compound, symmetry, case, theory, result
Sr2CaAl, P4mm, -, r²SCAN+SOC, DOS near EF (about ±0.2 eV) 0.868 states/eV per atom
Zr2Ir, I4/mcm, [100]–[001] shear strain: +4.5%, DFT (r2SCAN), DOS near EF (about ±0.2 eV) 0.999 states/eV per atom; ΔE vs. the undeformed cell 5.431 meV atom⁻¹; shearing stress 1.840 GPa
BaFe2C2, I4/mmm, (001) in-plane biaxial strain of +1.5%, MN12-SX, DOS near EF (about ±0.2 eV) 0.200 states/eV per atom
Pt5Au, P4/mmm, "+2.4% equibiaxial strain in (001), other strain components zero", DFT (r2SCAN), DOS near EF (about ±0.2 eV) 1.452 states/eV per atom; ΔE vs. the undeformed cell 26.55 meV atom⁻¹; mean in-plane stress (negative in compression) 10.53 GPa